the Ge-Ge bond oxidation by aqueous H2O2 in wet etching of germanium (modeled as a GeH2(GeH3)-GeH3 cluster) (no further explicit waters, etchant at 1 mol/L, one-step oxidation) was studied in ωB97M-V/SMD//B3LYP-D4 (remark: this method missed its lab check; a closed shell was kept, though an open one is lower; B3LYP-D4 and ωB97M-V disagree, so the saddle may be misplaced; probably too high, as this functional overestimates saddles with a long O-O bond; ωB97M-V's barriers for Ge and SiGe are far above those from measured etch rates), where its ΔG‡ at 25 °C (maximum rise in G from the reactants or any prior minimum) equals 188.6 kJ mol⁻¹, its log10 of the per-bond transition state theory rate in s⁻¹ at 25 °C in 1 M etchant equals -20.3 and its log_10 of the per-bond second-order Eyring rate constant (M⁻¹ s⁻¹) at 25 °C in the dilute limit equals -20.3.

Within LC-ωPBE-D3(BJ)/SMD//B3LYP-D4, the H3PO4-mediated cleavage of the Si–N bond in the Si-rich SiN_x cluster Si(SiH3)2(NH2)–NHSiH3 in aqueous solution (3 further explicit waters, etchant at 1 mol/L, associative path) (remark: this method missed its lab check; rough, as its top isn't a saddle; ωB97M-V's Si-N barriers are far below those from measured etch rates) is found to have a ΔG‡ at 25 °C (maximum rise in G from the reactants or any prior minimum) of 22.2 kJ mol⁻¹ and a log10 of the per-bond transition state theory rate in s⁻¹ at 25 °C in 1 M etchant of 8.9.

Si-Cl scission by OH⁻ (aq., Si(SiH3)3-Cl cluster for post-halogen-etch Si) (2 further explicit waters, etchant at 1 mol/L, direct path with no adduct) was studied in ωB97M-V/SMD//B3LYP-D4 (remark: this method missed its lab check; rough, as its top isn't a saddle), where its ΔG‡ at 25 °C (maximum rise in G from the reactants or any prior minimum) equals 32.7 kJ mol⁻¹, its log10 of the per-bond transition state theory rate in s⁻¹ at 25 °C in 1 M etchant equals 7.1 and its log_10 of the per-bond second-order Eyring rate constant (M⁻¹ s⁻¹) at 25 °C in the dilute limit equals 7.1.

the aqueous cleavage of the Ti-O bond of Ti(OH)3-OTi(OH)3 (a cluster model of TiO2) by HF2⁻ with NH4⁺ (3 further explicit waters, etchant at 1 mol/L, its parts already together, an alternative to the lowest path found, a path on which the metal first binds the new group) was studied in r2SCAN-D4/SMD//B3LYP-D4 (remark: this method missed its lab check; the metal has fewer neighbors than in many solids, so may react far more easily than its film; the metal may hold too few waters; ωB97M-V's barriers on metals are below measured ones; forms with a further bridge, which can be much lower, were left out), where its ΔG‡ at 25 °C (maximum rise in G from the reactants or any prior minimum) equals 57.9 kJ mol⁻¹.

Within r2SCAN-D4/SMD//B3LYP-D4, Ge–Si bond cleavage in Ge(SiH3)(OH)2-SiH3 (a cluster model of SiGe) by HF in aqueous solution (2 further explicit waters, etchant at 1 mol/L, direct path with no adduct) (remark: this method missed its lab check; ωB97M-V's barriers for Ge and SiGe are far above those from measured etch rates) is found to have a ΔG‡ at 25 °C (maximum rise in G from the reactants or any prior minimum) of 148.2 kJ mol⁻¹ and a log10 of the per-bond transition state theory rate in s⁻¹ at 25 °C in 1 M etchant of -13.2.

the aqueous cleavage of the Si-B bond of SiF3-BH3⁻ (a cluster model of boron-doped silicon) by HF2⁻ (3 further explicit waters, etchant at 1 mol/L, associative path) was studied in r2SCAN-D4/SMD//B3LYP-D4 (remark: this method missed its lab check; continuum solvation is poor at so high a charge), where its ΔG‡ at 25 °C (maximum rise in G from the reactants or any prior minimum) equals 88.3 kJ mol⁻¹ and its log10 of the per-bond transition state theory rate in s⁻¹ at 25 °C in 1 M etchant equals -2.7.

Si–O bond cleavage in Si(OH)F2-OSiH3 (a cluster model of SiO2) by OH⁻ in aqueous solution (4 further explicit waters, etchant at 1 mol/L, associative path) was studied in DLPNO-CCSD(T)/CBS//B3LYP-D4 plus ωB97M-V/SMD solvation (remark: this method missed its lab check), where its ΔG‡ at 25 °C (maximum rise in G from the reactants or any prior minimum) equals 65.4 kJ mol⁻¹ and its log10 of the per-bond transition state theory rate in s⁻¹ at 25 °C in 1 M etchant equals 1.3.

Within LC-ωPBE-D3(BJ)/SMD//B3LYP-D4, the GeF3-NH2 + H3O⁺ acid hydrolysis reaction (aq, Ge–N cleavage, cluster model of oxidized Ge nitride surface) (3 further explicit waters, etchant at 1 mol/L, associative path) (remark: this method missed its lab check) is found to have a ΔG‡ at 25 °C (maximum rise in G from the reactants or any prior minimum) of 104.5 kJ mol⁻¹ and a log10 of the per-bond transition state theory rate in s⁻¹ at 25 °C in 1 M etchant of -5.5.